Q: What does PBEsol + defect scattering theory give for RhSi (P2<sub>1</sub>3, #198) (remark: not checked against measurements; this defect holds the excess only above a site fraction of about 1e-04 at 400 °C; only the initial slope, as a whole at.% may add far less)?
A: The residual resistivity per at.% excess Rh in the dilute limit, with Rh_Si antisite defects is 727 micro-ohm cm.